the bond scission step Si(CH3)(OC(CH3)(CHC(CH3)(O)))(a) → SiOC(CH3)(CHC(CH3)(O))(a) + CH3(a) on the Ni(111) facet was studied in harmonic transition-state theory on r2SCAN+rVV10//rev-vdW-DF2 (remark: the same calculation in rev-vdW-DF2 missed its lab check on barriers), where its log₁₀ of the forward rate constant k_f (s⁻¹) at 200 °C equals -3.6, its log₁₀ of the forward rate constant k_f (s⁻¹) at 300 °C equals -0.6, its log₁₀ of the forward rate constant k_f (s⁻¹) at 400 °C equals 1.4 and its log10 of the reverse rate constant in s⁻¹ at 300 °C, per site at unit coverages equals 4.9.

Within harmonic transition-state theory on rev-vdW-DF2, scission of chemisorbed TiF into adsorbed Ti and F on C54-TiSi2(111) terminated by Si (remark: this method missed its lab check on barriers) is found to have a log₁₀ of the forward rate constant k_f (s⁻¹) at 200 °C of 1.3, a log₁₀ of the forward rate constant k_f (s⁻¹) at 300 °C of 3.2, a log₁₀ of the forward rate constant k_f (s⁻¹) at 400 °C of 4.6 and a log10 of the reverse rate constant in s⁻¹ at 300 °C, per site at unit coverages of 12.4.

The band of the O-H stretch of OH bonded to Si (3 modes per cell) at the reacting site before the step O-H* + HfCl4 → O-HfCl3* + HCl on Si(100)-(2×1), with one OH and one H on each dimer, and every OH on the same side of the row (1.2 nm² cell) was studied in GGA-PBEsol, where its average length of the stretching bonds equals 0.974 Å.

Within rev-vdW-DF2, the band of the antisymmetric C-H stretch of CH3 bonded to N (the lower in wavenumber of 2 such; 3 modes per cell) at the reacting site after the step O-Hf(C5H5)(NMe2)2* → O-HfH(C5H5)(NMe2)* + MeN=CH2 (earlier: HfCp(NMe2)3 binds at O-H and loses NMe2 as HNMe2) on hydroxylated α-cristobalite SiO2(101) (single silanols, 4.9 OH/nm²) (in-plane cell area of 1.6 nm²) (remark: not checked against measurements; the product may have lower forms) is found to have an IR intensity per cell with the field normal to the surface of 4.8 km/mol.

the gas-phase reaction Si(CH3)3(OCH3) + Si(OH)(OSiH3)3 → Si(OH)(CH3)3 + Si(OCH3)(OSiH3)3 (second reactant: a molecular model of a lone silanol; surface modeled: silica) was studied in PBE0-D3(BJ)//ωB97X-D3(BJ) (remark: not checked against measurements; part of the path wasn't followed, so the barrier may be higher), where its singlet TS enthalpy relative to isolated reactants (T = 298 K) equals 67.0 kJ mol⁻¹.

An O atom (bonded to 2 Ga and 1 Zn; to 1 In, 2 Ga and 1 Zn without the defect; 3.44 Å from the defect) at interstitial H (charge -1; as a hydroxyl; nearest metals Ga at 2.5 Å, Zn at 2.6 Å, Zn at 2.7 Å, In at 2.7 Å and Zn at 2.8 Å) in amorphous phase of InGaZnO4 (270 K/ps quench) was studied in r²SCAN (remark: such values missed their lab check; a learned potential made the glass; it may ionize in a larger cell; metals trap two of the electrons, and in HSE06 such forms are almost never as stable as charge +1; includes a lasting rearrangement of the glass), where its ¹⁷O quadrupolar coupling constant C_Q equals 3.39 MHz and its η_Q equals 0.40.

The (H_i + Al_Hf) complex in monoclinic HfO2 (charge -2, C1 symmetry, local vibrational mode: the highest of 3) was studied in RPBE at r2SCAN's lattice, where its harmonic vibrational frequency equals 1389 cm^-1.

Within one-shot HSE06 on r2SCAN+rVV10 orbitals and geometries, a free-standing (010) film of 9 cation layers cut from θ (C2/m) Al2O3 (indexed on a 11.8 × 2.9 × 5.6 Å cell, bare) (remark: not checked against measurements; the k-mesh can miss a band edge) is found to have an energy from the valence band maximum to the vacuum level (average of both surfaces) of 7.52 eV, an electron affinity E_vac − E_C (avg. of both sides) of 2.96 eV and a theoretical bandgap (counting any surface states) of 4.5 eV.